Computed values

[HSE] alpha-quartz SiO2 (P3221), P on Si's site next to a vacancy of Si, net spin 2 μB at charge +1 and 1 μB at charge 0 (remark: one vibration describes it poorly; such values missed their lab check): Huang Rhys factor (charge +1, from the geometry of charge 0) = 39, effective phonon energy (charge +1, along the +1/0 configuration coordinate) = 53 meV, Huang Rhys factor (charge 0, from the geometry of charge +1) = 68, effective phonon energy (charge 0, along the +1/0 configuration coordinate) = 63 meV, emission width at 0 K (electron capture at charge +1) = 0.51 eV
[HSE] diamond cubic Si, (Zn_Si–Oᵢ) defect complex, μ_tot(q = -1) = 1 μB, μ_tot(q = -2) = 0 μB (remark: the pair isn't bound at some charges; one vibration describes it poorly; such values missed their lab check): Huang Rhys factor (charge -1, from the geometry of charge -2) = 16, effective phonon energy (charge -1, along the -1/-2 configuration coordinate) = 22 meV, Huang Rhys factor (charge -2, from the geometry of charge -1) = 12, effective phonon energy (charge -2, along the -1/-2 configuration coordinate) = 25 meV, emission width at 0 K (hole capture at charge -2) = 0.12 eV